First-principles data

K3Ag2 (C2/c) by DFT-r2SCAN => total magnetic moment per atom 0.0 Bohr magnetons per atom
CdTiO₃ (Pnma, no. 62) by DFT-HSE06 => heat of formation -2.3 eV/atom; vs experimental value: CdTiO3 (phase not stated): formation enthalpy = -1231 kJ/mol (298 K)
Ti5Ge3O16 (P-4m2) by r2SCAN+U => calculated band gap 2.6 eV
Tm₅As₂S₄ (P2/m, no. 10), wavelength: 1064, thickness: 10 by DFT-r2SCAN => a* (+ red, − green) -6, b* -4, CIELAB chroma 7, solar absorptivity of a planar surface 69 %, T_vis (daylight, 10 nm thick film) 64 %, width of the photon-energy interval showing hyperbolic behaviour 0.01 eV
Ti7Al (P-6m2), spin-orbit: if heavy by DFT-r2SCAN => logarithmic moment ω_log of the Eliashberg spectral function at the r2SCAN level, after any spin-orbit correction 20.6 meV, London magnetic penetration depth of the defect-free crystal (r2SCAN plus any SOC correction) 103 nm, clean-limit coherence length (r2SCAN, with any SOC correction) 74 nm, superconducting gap variation across the Fermi surface (r2SCAN, SOC-corrected where applicable) 41 %, λep⟨(ħω)²⟩ in r²SCAN, including any correction for spin–orbit coupling 294 meV²
MgZn₄O₅ (I4̄, no. 82) by DFT-r2SCAN => rigidity modulus 43 GPa, Young's modulus 117 GPa
Co₄Be₂Ge₃ (R3̄m, no. 166), (0001) surface, non-spin-polarized by DFT-r2SCAN => surface energy per unit area 1.0 J m-2
NiV(PO₄)₂ (P2₁/m, no. 11) by r2SCAN+U => calculated direct band gap 1.46 eV
ScMoReC₃ (P6₃mc, no. 186) by DFT-r2SCAN => heat of formation -0.3 eV/atom
YMnCo4 (P-6m2) by phonons alone in PBEsol, with the spins held in order, at 300 K => phonon contribution to the electrical resistivity at 300 K 40.55 μΩ-cm, electron MFP for e-ph scattering ℓe-ph(300 K) 6.5 nm
ZnPt₃O₇ (R3̄, no. 148) by DFT-HSE06 => calculated band gap 3.1 eV
L12 FePd₃ by DFT-r2SCAN => total magnetic moment per atom 1.1 Bohr magnetons per atom; vs experimental value: saturation moment per atom = 1.1 μB (Cu3Au type, polycrystal, atomically ordered, extrapolated to 0 K, magnetisation)
HfSnO₄ (P2₁/c, no. 14) by DFT-r2SCAN => D_calc 8.29 g/cm^3, decomposition energy (negative if stable) 29 meV/atom, E_coh per atom 6.30 eV/atom
TlCuHfS₃ (Cmcm, no. 63), temperature: 900, carriers: electrons, doping: 19 by DFT-r2SCAN => electron drift mobility along the second-best axis at T = 900 K from AMSET 0.0 cm² V⁻¹ s⁻¹, ratio of POP to total scattering rate for electrons in the pristine crystal at T = 900 K 97 %, polar optical phonon scattering rate of electrons in the pure crystal at 900 K 661.1 per ps, AMSET carrier mobility at an n-type doping level of 10¹⁹ cm⁻³ and T = 900 K 3 cm² V⁻¹ s⁻¹, electrical conductivity σ calculated with AMSET for 10¹⁹ cm⁻³ electron doping at 900 K 5 S/cm, (S²σ)_max along the best-performing axis (n-type, T = 900 K, AMSET) 37.4 μW/(cm K²)
LiAl₇ (P4/mmm, no. 123) by r2SCAN with the coupling to phonons => r2SCAN electronic specific heat coefficient γ, including any spin-orbit correction 9.18 mJ/(mol K²)
LaMg₂TaN₄ (P3₁21, no. 152) by DFT-r2SCAN => V/N 15 Å3/atom
Y₅Ga₂Pb₁₃ (P4/mmm, no. 123) by DFT-r2SCAN => V/N 27 Å3/atom
gamma-CuI (F4̄3m, no. 216) by HSEsol => calculated band gap 2.6 eV; vs experimental value: band gap = 3.1 eV (γ, direct)
Ba₂Pt₂Zn (I4/mmm, no. 139) by DFT-r2SCAN => heat of formation -0.6 eV/atom
Pb2Pt3O8 (R-3m) by DFT-r2SCAN => V/N 15 Å3/atom
Cs₆Cu₂Si₂Te₇Se (Cm, no. 8) by DD-r2SCANH with spin-orbit coupling => calculated band gap 2.6 eV
Ti2PoO6 (Pnma), (001) surface by DFT-r2SCAN => surface energy per unit area 0.9 J m-2
CoO2 (Pbcn) by DFT-r2SCAN => rigidity modulus 156 GPa, Young's modulus 390 GPa
Ba6Bi7O21 (R-3) by DFT-r2SCAN => V/N 17 Å3/atom
TaWReBe (F4̄3m, no. 216), (110) surface by DFT-r2SCAN => surface energy per unit area 2.2 J m-2
MgHgSi₂As₄ (I4̄, no. 82) by DFT-HSE06 => calculated direct band gap 1.49 eV
In₂Se₃ (P6₃mc, no. 186) by DFT-r2SCAN => D_calc 5.82 g/cm^3, decomposition energy (negative if stable) 34 meV/atom, E_coh per atom 3.13 eV/atom; vs experimental value: In2Se3 (hexagonal): density = 5.8 g/cm³ (298 K); In2Se3 (phase not stated): cohesive energy = 3.05 eV per atom (heats of formation)
ScRu₄B₄ (I4₁/acd, no. 142) by DFT-r2SCAN => total magnetic moment per atom 0.0 Bohr magnetons per atom
TiSnO₄ (Pbca, no. 61) by DFT-r2SCAN => D_calc 5.64 g/cm^3, decomposition energy (negative if stable) 20 meV/atom, E_coh per atom 5.80 eV/atom
PrNdTe₂ (P4/mmm, no. 123) by r2SCAN+rVV10 => D_calc 6.99 g/cm^3, decomposition energy (negative if stable) 1 meV/atom, DOS at EF 0.56 per eV per atom
Ti₁₀O₁₃N₃ (Cm, no. 8) by r2SCAN, from the optical spectrum => plasma frequency of the Drude term 2.56 eV
HfSe₂S (P2₁/m, no. 11) by r2SCAN+rVV10 => minimum eigenvalue of the hole effective-mass tensor 0.42 m_0, hole effective mass in the heaviest direction 12.9 m_0, hole density-of-states effective mass 2.85 m_0, energy separation between the highest and second-highest valence bands at the VBM k-point 0.17 eV, smallest energy separation to the next band among states near the valence band maximum 0.02 eV, depth of the highest opposite-spin valence state below the valence band maximum 0.00 eV